DFT results

monoclinic hafnium oxide (space group P21/c), W–vacancy complex (W(Hf)–Vac(Hf)), total magnetic moment 2 μB for q = +2 and 1 μB for q = +1
functional: DD-r2SCAN
remark: the same atoms are lower as another defect; the pair isn't bound at some charges; from an extrapolated curve; such barriers missed their lab check, and real ones can be far lower
classical barrier for electron capture at charge state +2 (configuration-coordinate diagram): 1.87 eV

rutile titanium dioxide (space group P42/mnm), Ni incorporated on the Ti sublattice (Ni(Ti)), total magnetic moment 1 μB for q = +1 and 0 μB for q = 0
functional: HSE06 hybrid DFT
remark: one charge is never the lowest (negative U); the spin is unsure; the same atoms are lower as another defect; depends on the cell's size; such barriers missed their lab check, and real ones can be far lower
classical barrier for electron capture at charge state +1 (configuration-coordinate diagram): 1.68 eV

monoclinic InGaZnO4 (IGZO) (space group P2/m), Al–O complex (Al(Ga)–O(i)), ordered cations, spin moment of 1 μB in the -1 charge state and 0 μB in the -2 charge state, with the -2 state in a metastable geometry
functional: HISS
remark: one charge is never the lowest (negative U); the pair isn't bound at some charges; one vibration describes it poorly; such barriers missed their lab check, and real ones can be far lower
classical barrier for electron capture at charge state -1 (configuration-coordinate diagram): 0.19 eV
Marcus activation energy for electron capture by the defect in charge state -1: 0.07 eV
Marcus-theory energy barrier to hole capture, initial charge -2: 0.16 eV

3C-silicon carbide (space group F-43m), interstitial N atom (N(i)), total magnetic moment 1 μB for q = 0 and 0 μB for q = -1
functional: HSE06 hybrid DFT
remark: a lower electronic state was found; the carrier changes its orbital on the way; such barriers missed their lab check, and real ones can be far lower
classical barrier for electron capture at charge state 0 (configuration-coordinate diagram): 0.39 eV
Marcus activation energy for electron capture by the defect in charge state 0: 0.20 eV
Marcus-theory energy barrier to hole capture, initial charge -1: 0.44 eV

HfZrO4 (HZO) (space group Pc), N incorporated on the O sublattice (N(O)), O site, CN = 2 Hf + 1 Zr, ⟨d⟩ = 2.11 Å, M = 1 μB (q = +2) and 0 μB (q = +1), metastable geometry for q = +1
functional: DD-r2SCAN
remark: such barriers missed their lab check, and real ones can be far lower
classical barrier for electron capture at charge state +2 (configuration-coordinate diagram): 1.56 eV
Marcus activation energy for electron capture by the defect in charge state +2: 1.21 eV

Si (silicon), As–Pt complex (As(Si)–Pt(Si)), total magnetic moment 1 μB for q = 0 and 2 μB for q = -1
functional: HISS
remark: the spin is unsure; such barriers missed their lab check, and real ones can be far lower
classical barrier for electron capture at charge state 0 (configuration-coordinate diagram): 0.02 eV
Marcus activation energy for electron capture by the defect in charge state 0: 0.02 eV
Marcus-theory energy barrier to hole capture, initial charge -1: 1.97 eV

GaN (gallium nitride), vacancy–F complex (Vac(Ga)–F(i)), total magnetic moment 0 μB for q = -2 and 1 μB for q = -3
functional: r2SCAN meta-GGA
remark: a lower electronic state was found; one charge is never the lowest (negative U); one vibration describes it poorly; such barriers missed their lab check, and real ones can be far lower
classical barrier for electron capture at charge state -2 (configuration-coordinate diagram): 0.76 eV

m-zirconia, N incorporated on the O sublattice (N(O)), O site in a shell of 3 Zr, mean radius 2.09 Å, charge states +4 and +3 with net moments of 1 μB and 0 μB respectively, the +4 state being metastable
functional: HSE06 hybrid DFT
remark: it has rearranged away from the named sites; one charge is never the lowest (negative U); the spin is unsure; such barriers missed their lab check, and real ones can be far lower
classical barrier for electron capture at charge state +4 (configuration-coordinate diagram): 1.59 eV
Marcus activation energy for electron capture by the defect in charge state +4: 1.19 eV